| crystal | symmetry | case | functional | remark | result |
|---|---|---|---|---|---|
| zinc-blende AsGa | F4̄3m, #216 | boron–copper complex (B_Ga–Cu_Ga), charge -2, Cs symmetry | RPBE at r2SCAN's lattice | - | mean distance from B to 4 As neighbours (for the defect's B, 64-site cell, one k-point) 2.161 Å |
| Ga vacancy near the interface of SiO₂ on polar Al₀.₂₅Ga₀.₇₅N | - | 3.2 Å into the Al0.25Ga0.75N from interface 1, the metal face, (0001), of Al0.25Ga0.75N against SiO2, at a site bonded to 4 N | HISS | one site in one model; a broken-symmetry spin state; the same calculation in HSE06 missed its lab check | effective correlation energy U (charge 0) 0.58 eV |
| hexagonal La₂O₃ | - | silicon–hydrogen complex (Si_La–Hᵢ), charge 0, atom: O with 1 Si at 1.65 Å and 3 La at 2.67 to 2.75 Å, 1.6 Å from the defect | PBEsol ΔSCF on r2SCAN geometries | such values missed their lab check | core-level O 1s binding-energy shift (relative to the same site in the perfect crystal) 1.05 eV; core-level O 1s binding-energy shift (relative to the mean over O's sites in the perfect crystal) 1.17 eV |
| in-plane Co diffusion at the Ir(111)/TiN(111) coincidence interface (Ti-terminated TiN) | - | matched at 16:13 surface cells, rotated by 13.9°, TiN strained by 0.8% and 0.8% | DFT-PBEsol | the same calculation in r2SCAN missed its lab check; an idealized interface | migration barrier of the pair of substitutional Co and a vacancy on Ir sites (along [-101]) 2.76 eV; migration barrier of the pair of substitutional Co and a vacancy on Ir sites (along [1-21]) 2.76 eV |